Simulation summary

Compound  Symmetry  Theory  ΔHf [eV per atom]
PdAu2Bi  F-43m, No. 216  DFT (r2SCAN)  -0.03
Ca2Ag3F8  C2/m, No. 12  DFT (r2SCAN)  -2.53
AuSiAs  C2, No. 5  DFT (r2SCAN)  -0.13
Au6SnGe2  C2/m  DFT (r2SCAN)  0.05
CaNi6Cu6  Immm, No. 71  DFT (r2SCAN)  -0.01
Rb3AlF6  C2/m, No. 12  DFT (r2SCAN)  -3.41
LiAc2SbS6  P21/c  DFT (r2SCAN)  -1.59
Y2CuGe4O12  P-1, No. 2  DFT (r2SCAN)  -2.28
NaGdOSe  I-4m2, No. 119  DFT (r2SCAN)  -2.49
Cu6IrO8Cl  Fm-3m, No. 225  DFT (r2SCAN)  -0.80
Mn3O(PO4)3  P21/m, No. 11  r2SCAN+U  -2.16
Ba5LaTe6  C2/m  r2SCAN+rVV10  -2.05
Li4PbGeO6  C2, No. 5  DFT (r2SCAN)  -1.83
Sc3Ir7P4  C2/m, No. 12  DFT (r2SCAN)  -1.01
KCu2CrCl8  P-1, No. 2  r2SCAN+U+rVV10  -1.19
Sm2NiGa9Ge2  P4/nmm, No. 129  DFT (r2SCAN)  -0.41